Computed values

alpha-NbO2 (I41/a) | vdW-DF-cx | lattice constant a: 13.665 Å | lattice constant c: 6.005 Å [expt.: a = 13.71, c = 5.985 Å (tetragonal, superstructure cell of rutile type)]
defect chalcopyrite HgIn2Te4 | MS2 | lattice constant a: 6.282 Å | lattice constant c: 12.479 Å [expt.: a = 6.186, c = 12.37 Å (defect chalcopyrite, 298 K, structure assignment uncertain)]